According to r²SCAN, an excess electron self-trapped as a small polaron in alpha-Li₃AlF₆ has a polaron binding energy of 0.70 eV, an Ec − Et of 4.47 eV and a strain energy of the distorted lattice of 3.77 eV.

According to r²SCAN, a neutral Th vacancy in Th7Ru3 (P63mc) (site 6c at 0.46 0.54 0.51, Th-rich) has a ΔEf of 2.3 eV.

According to r2SCAN+rVV10 with HSE06 band edges, the Zn_Y defect in Y₂ZnSe₄ spinel has a (0/1-) defect level above the top of the valence band of 0.43 eV and a (0/1-) defect level below the bottom of the conduction band of 0.63 eV.

At the r²SCAN level, the (01-12) surface of Mo3Se4 (R-3) (ending in Se over Se and Mo) shows an E_surf of 0.4 J/m^2.

At the r2SCAN+rVV10 with HSE06 band edges level, the As_Sb defect in Ca₅Ga₂Sb₆ (Pbam) (site 4h at 0.16 0.09 0.5, in the growth that favours it most) shows an E_form at the VBM (q = 0) of 0.03 eV.

At the r2SCAN+rVV10 level, a (001)-oriented surface of Ba₄Hf₃S₁₀ (I4/mmm) (S termination above Ba) shows an E_surf of 0.5 J/m^2.

According to r2SCAN+rVV10 with HSE06 band edges, interstitial Te in Zn2TeSe (P3m1) (remark: further charges may be stable) has a (2+/0) defect level above the top of the valence band of 0.07 eV and a (2+/0) defect level below the bottom of the conduction band of 1.43 eV.

At the r²SCAN level, a (011)-oriented surface of VW₂Al (Ama2) (V termination above W₂Al) shows a work function φ of 3.6 eV.

According to HSE06, a Sc_Zr-Ca_Zr pair in monoclinic ZrO₂ (remark: shallow levels aren't counted) has a most negative thermodynamically stable charge state of -3 e.

At the r²SCAN level, the (11-20) surface of TmCo3B2 (P6/mmm) (ending in half a plane of Co over TmCoB2) shows an E_surf of 2.8 J/m^2.

According to r²SCAN, a (112̄0)-oriented surface of Gd₃CuSiS₇ (P6₃) (Gd termination above GdS) has an E_surf of 0.9 J/m^2.

According to r2SCAN+rVV10 with HSE06 band edges, the Nb_Mo defect in ZrMo₂O₈ (C2/m) has a PL FWHM (300 K, electron capture, initial charge 0) of 0.73 eV.

According to r²SCAN, a (110)-oriented surface of Sc₆Mg₂N (Fm3̄m) (2 Sc termination above Sc₂Mg₂N) has an outward displacement of the outermost Sc atoms relative to the slab centre of -0.05 Å.

According to r²SCAN, the dilute limit of As doping in PtGe₂ (Pnnm) (remark: it replaces Ge) has a heat of solution ΔH_sol at the solubility limit of 0.17 eV and a volume change of 0.1 Å³ per solute atom.

At the r²SCAN level, a (101̄2)-oriented surface of B8 BaO (Ba termination above 2 O) shows a position of filled surface states above the valence band edge of 0.12 eV and an isotropic part of the surface stress tensor (positive for tension) of 0.4 N/m.

At the HSE06 level, a (010)-oriented surface of monoclinic Gd₂MoO₆ (2 O termination above 2 O, 2 O and 3 Gd, from the bulk band edges) shows an ionisation energy of 7.7 eV.

According to PBE0, a Zn_Sn-Zn_Sn pair in rutile SnO₂ (P4₂/mnm) (remark: the host may rearrange around Zn_Sn–Zn_Sn(0)) has a pairing energy (Zn_Sn× + Zn_Sn× -> (Zn_Sn-Zn_Sn)×, > 0 is attractive) of 1.94 eV.

At the r2SCAN+U level, a (111)-oriented surface of Mg₂NiO₃ (C2/m) (MgNiO₂ termination above Mg₂O₂) shows an outward displacement of the outermost Mg atoms relative to the slab centre of -0.08 Å, an outward displacement of the outermost O atoms relative to the slab centre of -0.01 Å and an outward displacement of the outermost Ni atoms relative to the slab centre of -0.09 Å.

According to r²SCAN, a (101)-oriented surface of UCu₂Si₂ (I4/mmm) (a half-occupied layer of U termination above Cu) has an E_surf of 1.8 J/m^2.

At the r2SCAN+rVV10 with HSE06 band edges level, Te on Bi's site in LaBi3Te6 (P21/m) (site 2e at 0.96 0.25 0.7, in the growth that favours it most) shows a formation energy (EF = Eg/2) of 1.65 eV.

At the HSE06 level, a V_Be-Li_Be pair in α-BeO (remark: Li_Be–v_Be can rearrange into a lower defect; shallow levels aren't counted) shows a most negative thermodynamically stable charge state of -3 e.

According to r2SCAN with HSE06 band edges, V on In's site in bixbyite In2O3 (Ia-3) (site 24d at 0.28 0 0.25, in the growth that favours it most) (remark: further charges may be stable) has a formation energy (EF = Eg/2) of -1.55 eV.

According to r2SCAN+rVV10, SrMgSbBr (R3̄m) has a NN Mg–Sb separation of 2.87 Å and a NN Sr–Br separation of 3.06 Å.

At the r2SCAN with HSE06 band edges level, the V_Li defect in Li₃AlN₂ (Ia3̄) (remark: further charges may be stable) shows a PL FWHM (300 K, electron capture, initial charge 0) of 0.51 eV.

At the r2SCAN+U level, a neutral O vacancy in MnSeO4 (Pnma) (site 8d at 0.13 0.05 0.34, O-rich) shows a ΔM_net of 0.0 μB.

According to r2SCAN+rVV10, a (011̄2)-oriented surface of Ga₇Te₁₀ (R32) (Ga termination above Ga and Te, from the bulk band edges) has an EA of 4.0 eV.

According to r²SCAN, hole self-trapping in Bi₂PdZrO₆ (C2) has a polaron binding energy of 0.19 eV, a height of the level above the top of the valence band of 0.78 eV and a strain energy of the distorted lattice of 0.59 eV.

According to r²SCAN, a (101̄0)-oriented surface of LaZn₅ (P6/mmm) (a half-occupied layer of Zn termination above 2 Zn) has a work function φ of 4.2 eV.

According to r2SCAN+rVV10, NaGeP (R3m) has a convex hull distance ΔE_hull of 0.0 meV/atom, a cohesive energy per atom of 3.28 eV per atom and a density of 3.28 g cm⁻³.

At the r²SCAN level, Cu2GeS3 (Imm2) shows an average volume per atom of 18 A^3/atom.

According to r2SCAN+rVV10, Ba₆RhP₂ (C2/m) has a layer height h from lowest to highest nucleus of 3.53 Å, an interlayer spacing in the crystal of 7.69 Å and a shortest interatomic distance between layers of 5.07 Å.

According to r²SCAN, a (101)-oriented surface of Ca₂Pt₂Cd (Immm) (Ca termination above 2 Pt) has a work function φ of 2.4 eV.